DFT results

Within DFT-PBEsol, orthorhombic Mg2MnSe3 (#44) is found to have a G_VRH of 14.23 GPa, a VRH-averaged elastic modulus E of 39.02 GPa, a largest atomic spin magnetic moment of 4.245 Bohr magnetons, a magnetocrystalline anisotropy K per atom (K > 0 for an easy axis) of -0.013 meV per atom, a magnetocrystalline anisotropy constant K (K > 0 for an easy axis) of -0.079 MJ/m³ and an orbital moment m_orb of the most strongly magnetic element of 0.011 Bohr magnetons. monoclinic Al4GaP3As2 (#8) was studied in PET-MAD-S 1.6 (machine-learned potential), where its G_VRH equals 44.29 GPa, its VRH-averaged elastic modulus E equals 110.7 GPa, its polycrystalline Poisson's ratio ν (Hill average) equals 0.250, its Vickers hardness (empirical model) equals 6.687 GPa, its longitudinal wave speed cL in a polycrystal equals 6.382 km s⁻¹ and its transverse acoustic velocity vT in polycrystalline form equals 3.686 km s⁻¹. Within GFN1-xTB (tight binding), orthorhombic Al3P2As (#71) is found to have a G_VRH of 39.84 GPa, a VRH-averaged elastic modulus E of 103.8 GPa, a polycrystalline Poisson's ratio ν (Hill average) of 0.303, a longitudinal wave speed cL in a polycrystal of 6.293 km s⁻¹, a transverse acoustic velocity vT in polycrystalline form of 3.344 km s⁻¹ and a Debye temperature from elastic wave velocities of 433.4 K. orthorhombic RhAgPtNiAl4 (#47) was studied in PET-OMat-S (machine-learned potential), where its G_VRH equals 44.93 GPa, its VRH-averaged elastic modulus E equals 122.7 GPa, its polycrystalline Poisson's ratio ν (Hill average) equals 0.365, its longitudinal wave speed cL in a polycrystal equals 5.016 km s⁻¹, its transverse acoustic velocity vT in polycrystalline form equals 2.313 km s⁻¹ and its Debye temperature from elastic wave velocities equals 320.8 K. orthorhombic Zn2SnSiAs4 (#40) was studied in SevenNet-0 (machine-learned potential), where its G_VRH equals 13.95 GPa, its VRH-averaged elastic modulus E equals 38.41 GPa, its polycrystalline Poisson's ratio ν (Hill average) equals 0.377, its longitudinal wave speed cL in a polycrystal equals 3.800 km s⁻¹, its transverse acoustic velocity vT in polycrystalline form equals 1.689 km s⁻¹ and its Debye temperature from elastic wave velocities equals 195.3 K. Within MACE-MPA-0+D3(BJ) (machine-learned potential), rhombohedral SrSc2HfO6 (#148) is found to have a G_VRH of 68.71 GPa, a VRH-averaged elastic modulus E of 175.4 GPa, an elastic stiffness c11 of 251.6 GPa, an elastic stiffness c12 of 100.3 GPa, an elastic stiffness c13 of 62.76 GPa and an elastic stiffness c33 of 226.7 GPa. tetragonal Au3SiTe4 (#121) was studied in PET-OMat-S (machine-learned potential), where its G_VRH equals 15.16 GPa, its VRH-averaged elastic modulus E equals 41.41 GPa, its elastic stiffness c11 equals 64.38 GPa, its elastic stiffness c12 equals 45.46 GPa, its elastic stiffness c13 equals 45.33 GPa and its elastic stiffness c33 equals 63.45 GPa. Within BEEF-vdW, orthorhombic InGa3AsBi3 (#38) is found to have a G_VRH of 15.72 GPa, a VRH-averaged elastic modulus E of 40.82 GPa, a polycrystalline Poisson's ratio ν (Hill average) of 0.298, a longitudinal wave speed cL in a polycrystal of 2.935 km s⁻¹, a transverse acoustic velocity vT in polycrystalline form of 1.573 km s⁻¹ and a Debye temperature from elastic wave velocities of 162.2 K. Within PET-MAD-S 1.6 (machine-learned potential), monoclinic Al4PAsBiSb (#6) is found to have a G_VRH of 30.99 GPa, a VRH-averaged elastic modulus E of 78.89 GPa, a polycrystalline Poisson's ratio ν (Hill average) of 0.273, a longitudinal wave speed cL in a polycrystal of 4.781 km s⁻¹, a transverse acoustic velocity vT in polycrystalline form of 2.673 km s⁻¹ and a Debye temperature from elastic wave velocities of 298.8 K. Pt2FeNi (Imm2) was studied in EAM (force field) (remark: doubtful: it relaxed to a cell whose proportions differ from the given one's by over 8%), where its G_VRH equals 53.24 GPa, its VRH-averaged elastic modulus E equals 148.8 GPa, its polycrystalline Poisson's ratio ν (Hill average) equals 0.397, its longitudinal wave speed cL in a polycrystal equals 4.271 km s⁻¹, its transverse acoustic velocity vT in polycrystalline form equals 1.763 km s⁻¹ and its Debye temperature from elastic wave velocities equals 257.8 K. Within MACE-MPA-0 (machine-learned potential), tetragonal Hf4N2O5 (#108) is found to have a G_VRH of 109.4 GPa, a VRH-averaged elastic modulus E of 280.7 GPa, an elastic stiffness c11 of 427.3 GPa, an elastic stiffness c12 of 118.2 GPa, an elastic stiffness c13 of 106.2 GPa and an elastic stiffness c33 of 423.4 GPa. Within DFT-PBEsol, trigonal GaB2NAs2 (#156) is found to have a G_VRH of 110.4 GPa, a VRH-averaged elastic modulus E of 263.0 GPa, an elastic stiffness c11 of 312.5 GPa, an elastic stiffness c12 of 62.29 GPa, an elastic stiffness c13 of 46.77 GPa and an elastic stiffness c33 of 343.6 GPa. Within DFT-HSE06, orthorhombic Li4CoN2 (#71) is found to have a G_VRH of 27.97 GPa, a VRH-averaged elastic modulus E of 71.17 GPa, a largest atomic spin magnetic moment of 2.385 Bohr magnetons, a polycrystalline Poisson's ratio ν (Hill average) of 0.272, a longitudinal wave speed cL in a polycrystal of 6.446 km s⁻¹ and a transverse acoustic velocity vT in polycrystalline form of 3.606 km s⁻¹. InGa5P3As3 (Pmm2) was studied in SevenNet-0 (machine-learned potential), where its G_VRH equals 28.34 GPa, its VRH-averaged elastic modulus E equals 74.20 GPa, its polycrystalline Poisson's ratio ν (Hill average) equals 0.309, its Vickers hardness (empirical model) equals 4.279 GPa, its longitudinal wave speed cL in a polycrystal equals 4.681 km s⁻¹ and its transverse acoustic velocity vT in polycrystalline form equals 2.460 km s⁻¹. Within PET-OMat-S (machine-learned potential), trigonal TaNb2CN2 (#156) is found to have a G_VRH of 190.1 GPa, a VRH-averaged elastic modulus E of 472.0 GPa, an elastic stiffness c11 of 542.0 GPa, an elastic stiffness c12 of 168.4 GPa, an elastic stiffness c13 of 155.6 GPa and an elastic stiffness c33 of 715.9 GPa. Within PET-MAD-S 1.6 (machine-learned potential), trigonal Hg2MgSeTe2 (#156) (on the lattice of Hg2CdSeTe2) is found to have a G_VRH of 12.68 GPa, a VRH-averaged elastic modulus E of 34.12 GPa, an elastic stiffness c11 of 58.34 GPa, an elastic stiffness c12 of 28.72 GPa, an elastic stiffness c13 of 23.42 GPa and an elastic stiffness c33 of 64.45 GPa.